First-principles data

formula, space group, system, functional, remark, lowest stable charge state q [e]
Cu2O, Pn-3m, C on O's site, r2SCAN with HSE06 band edges, a charge may not be stable, -2
cubic O3SrTi, -, cobalt-for-titanium substitution, HSE, this method missed its lab check, -2
4H-SiC, P63mc, interstitial Co, r2SCAN with HSE06 band edges, a lower state may be missing, -1
Al7InN8, Cm, "phosphorus at an interstitial site, an ordered alloy", r2SCAN with HSE06 band edges, a lower state may be missing, -1
alpha-GeTe, -, ruthenium at an interstitial site, DD-RSH-CAM, a lower state may be missing; a charge may not be stable; a further charge may be stable; this method missed its lab check, -2
Al3N4Y, Cm, "tantalum-for-aluminum substitution, an ordered alloy, on the 2a site with 4 N neighbours at a mean 1.95 Å", HSE, a charge may not be stable, -1
GeSi3, P-4m2, "nickel-for-germanium substitution, an ordered alloy", DD-RSH-CAM, a further charge may be stable; a charge may not be stable; this method missed its lab check, -2
zinc-blende AlAs, -, boron at an interstitial site, HSE, a lower state may be missing; this method missed its lab check, -1